First-principles data

With r2SCANh, we obtain for In2Ga2AsSb3 in Pmm2 (-1% biaxial strain in the (100) plane) a calculated smallest direct gap of 0.421 eV.

With HSE06 hybrid DFT, we obtain for Mg2PN3 in No. 36 a calculated smallest direct gap of 5.844 eV.

Calculations on TlMgCuS2 in P2/c (at 1.5 GPa) with HSE06 hybrid DFT yield a calculated smallest direct gap of 2.641 eV.

Calculations on CsNaPtH2 in R3m with DFT (PBEsol) yield a calculated smallest direct gap of 2.013 eV.